Computed values

Crystal	Method	Calculated energy gap [eV]
pyrochlore yttrium dititanate	HSE06	4.5